DFT results

Compound, Symmetry, Case, Functional, Result
Na2Ba3Ca5B6N12(110) surface, P2/m, -, r2SCAN, surface formation energy 0.9 J/m2
Pd4CuAg(01-11) surface, P-3m1, -, r2SCAN, surface formation energy 1.5 J/m2
Mg5Zn2NiO8, P4/mmm, -, r2SCAN+U, maximum magnetic moment on an individual atom 1.65 Bohr magnetons; saturation magnetisation μ_0M_s 0.00 T; energy by which FM order is favored over the best competing order -94 meV per magnetic atom
ReTcC, P63mc, -, r2SCAN, shear modulus 253 GPa; Young's modulus (Y) 626 GPa
NbGaAl2, I4/mmm, "(112) surface, slab: large", RPBE, RPBE-calculated hydrogen adsorption energy ΔE_H* -0.32 eV; RPBE-calculated nitrogen adsorption energy ΔE_N* -0.62 eV; difference in energy of adsorption (H minus N) at the GGA-RPBE level 0.30 eV
PaCo2Al, Fm-3m, -, r2SCAN, ΔEf -0.3 eV/atom
Mg2RhAgSb2(001) surface, P-4m2, -, RPBE, RPBE-calculated hydrogen adsorption energy ΔE_H* 0.16 eV
Sr3Pb3Bi6Te16, R-3m, -, r2SCAN+rVV10, ρ_calc 7.04 g/cm³; formation energy with respect to competing phases 78 meV per atom; cohesive energy 3.13 eV/atom; density of states at the Fermi energy 0.51 per eV per atom